First-principles data

When Au-site As at the (111) ISF in Au (Fm-3m) is calculated with r2SCAN (VASP) (remark: not checked against measurements), the segregation energy at the site closest to the fault plane (negative = bound) is -0.074 eV.